Simulation summary

Task: estimate the HSE06 result for ordered AgTa0.5Nb0.5O3 [P21/c].
Answer: calculated least direct gap 3.24 eV and calculated band gap with spin-orbit coupling 3.16 eV

Task: estimate the PBEsol, harmonic result for NbOsSb [F-43m] (element: Sb).
Answer: lowest optical phonon at Γ (negative if imaginary) by PBEsol 189 cm⁻¹, highest phonon at Γ without the LO shift by PBEsol 199 cm⁻¹, lowest phonon among the waves that double the cell (negative if imaginary) by PBEsol 95 cm⁻¹, most imaginary phonon (negative, or 0 if there is none) by PBEsol 0 cm⁻¹, top of the phonon spectrum by PBEsol 258 cm⁻¹ and mean phonon frequency by PBEsol 171 cm⁻¹